Simulation summary

With LAK ΔSCF on r2SCAN geometries, we obtain for an Al atom (bonded to 1 O at 1.90 Å and 5 Ti at 2.76 to 3.14 Å; 2.7 Å from the defect's centre; in the electrode's outer plane) at a Ti vacancy (in the electrode's outer plane) in a stack of monoclinic HfO2(001) sandwiched between Ti3AlC(001) electrodes (remark: atoms' shifts narrowly missed their lab check; one small model of the interface; atoms move off their sites; the stack's own moments are left out; the frozen core made Al's shifts 12% off in test molecules) a core-level Al 2p binding-energy shift (relative to the mean line inside the electrode without the defect) of 0.84 eV. Calculations on an Al atom (bonded to 1 O at 1.79 Å, 1 C at 1.99 Å and 2 Al at 2.57 to 2.59 Å; 1.2 Å from the defect's centre; 1.2 Å into the amorphous Al2O3 from the interface at the C face (000-1) of 4H-SiC) at an O vacancy (charge -1; spin moment 1 μB; 1.8 Å into the amorphous Al2O3 from the interface at the C face (000-1) of 4H-SiC) in a stack of Al2O3 on 4H-SiC(0001) with PBEsol ΔSCF on HSE06 geometries (remark: atoms' shifts narrowly missed their lab check; one small model of the interface; the mean of any spin-split line; the frozen core made Al's shifts 12% off in test molecules) yield a core-level Al 2p binding-energy shift (relative to the same atom without the defect) of -1.75 eV. With HSE06 ΔSCF, we obtain for an Al atom (bonded to 4 O at 1.77 to 1.87 Å and 1 Al at 2.80 Å; 1.9 Å from the defect's centre; 3.8 Å into the amorphous Al2O3 from the interface) at an O vacancy (charge 0; 4.2 Å into the amorphous Al2O3 from the interface) in a stack of amorphous ZrO2 on amorphous Al2O3 (remark: atoms' shifts narrowly missed their lab check; one small model of the interface; the frozen core made Al's shifts 12% off in test molecules) a core-level Al 2p binding-energy shift (relative to the mean line inside the amorphous Al2O3 without the defect) of -0.52 eV. Calculations on La on Al's site next to La on Al's site in α-Al2O3 (R-3c) (charge 0, atom: Al with 6 O at 1.83 to 2.12 Å, 4.7 Å from the defect) with r2SCAN ΔSCF (remark: such values missed their lab check, which had only other elements) yield a core-level Al 2p binding-energy shift (relative to the perfect crystal) of 0.27 eV, an initial-state part of the Al 2p shift (relative to the perfect crystal) of 0.28 eV and a final-state (screening) part of the Al 2p shift (relative to the perfect crystal) of -0.01 eV. Calculations on H in an interstitial position complexed with substitutional O on the As site in aluminum arsenide (charge +2, atom: Al with 1 O at 1.93 Å and 3 As at 2.42 to 2.52 Å, 1.9 Å from the defect) with HSE06 ΔSCF on r2SCAN geometries (remark: such values missed their lab check, which had only other elements; one k-point can split like atoms by about 0.3 eV) yield a core-level Al 2p binding-energy shift (relative to the perfect crystal) of 1.38 eV. With HSE06 ΔSCF, we obtain for an Al atom (bonded to 4 N at 1.79 to 1.90 Å; 1.8 Å from the defect's centre; 1.5 Å into the Al0.25Ga0.75N from the interface at the N face (000-1) of Al0.25Ga0.75N) at an N dangling bond (backed by two Ga and one Al) (charge -1; 1.0 Å into the Al0.25Ga0.75N from the interface at the N face (000-1) of Al0.25Ga0.75N) in a stack of polar-oriented Al0.25Ga0.75N with SiO2 overlayers (remark: atoms' shifts narrowly missed their lab check; one small model of the interface; the frozen core made Al's shifts 12% off in test molecules) a core-level Al 2p binding-energy shift (relative to the mean line inside the Al0.25Ga0.75N without the defect) of -1.25 eV. With HSE06 ΔSCF on r2SCAN geometries, we obtain for interstitial N complexed with substitutional Hf on the Al site in aluminum nitride (charge 0, atom: Al with 5 N at 1.90 to 1.93 Å, 1.9 Å from the defect) (remark: such values missed their lab check, which had only other elements) a core-level Al 2p binding-energy shift (relative to the perfect crystal) of -0.18 eV. Calculations on an Al atom (bonded to 4 O at 1.76 to 1.81 Å; 2.6 Å from the defect's centre; 3.3 Å into the amorphous Al2O3 from the interface) at an O vacancy (charge +2; 5.2 Å into the amorphous Al2O3 from the interface) in a stack of a-Al2O3-coated a-SiO2 with PBEsol ΔSCF on HSE06 geometries (remark: atoms' shifts narrowly missed their lab check; one small model of the interface; includes a wider rearrangement of the stack; the frozen core made Al's shifts 12% off in test molecules) yield a core-level Al 2p binding-energy shift (relative to the same atom without the defect) of 0.48 eV, an initial-state part of the Al 2p shift (relative to the same atom without the defect) of 0.40 eV and a final-state (screening) part of the Al 2p shift (relative to the same atom without the defect) of 0.08 eV. Calculations on Li in an interstitial position complexed with substitutional Al on the Hf site in monoclinic hafnia (P2_1/c) (charge 0, atom: Al with 5 O at 1.82 to 2.01 Å and 1 Li at 2.37 Å, part of the defect) with r2SCAN ΔSCF (remark: such values missed their lab check, which had only other elements) yield a core-level Al 2p binding-energy shift (relative to Al on Hf's site at charge -1) of 0.07 eV, an initial-state part of the Al 2p shift (relative to Al on Hf's site at charge -1) of 0.10 eV and a final-state (screening) part of the Al 2p shift (relative to Al on Hf's site at charge -1) of -0.03 eV. Calculations on an Al atom (bonded to 4 O at 1.72 to 1.87 Å; bonded to the added O; 3.8 Å into the amorphous Al2O3 from the interface) at interstitial O (charge 0; 2.3 Å into the amorphous Al2O3 from the interface) in a stack of a-Al2O3-coated a-InGaZnO4 with PBEsol ΔSCF on HSE06 geometries (remark: atoms' shifts narrowly missed their lab check; one small model of the interface; includes a wider rearrangement of the stack; atoms move off their sites; the frozen core made Al's shifts 12% off in test molecules) yield a core-level Al 2p binding-energy shift (relative to the same atom without the defect) of 0.73 eV, an initial-state part of the Al 2p shift (relative to the same atom without the defect) of 0.74 eV and a final-state (screening) part of the Al 2p shift (relative to the same atom without the defect) of -0.01 eV. Calculations on an Al atom (bonded to 2 O at 1.70 to 1.85 Å and 2 As at 2.43 to 2.52 Å; 2.1 Å from the defect's centre; 0.9 Å into the amorphous Al2O3 from the interface) at an O vacancy (charge 0; 1.0 Å into the amorphous Al2O3 from the interface) in a stack of Al2O3 on the As-terminated (001) face of In0.5Ga0.5As with r2SCAN ΔSCF on HSE06 geometries (remark: atoms' shifts narrowly missed their lab check; one small model of the interface; the alloy is an ordered stand-in; includes a wider rearrangement of the stack; the frozen core made Al's shifts 12% off in test molecules) yield a core-level Al 2p binding-energy shift (relative to the mean line inside the amorphous Al2O3 without the defect) of -1.70 eV.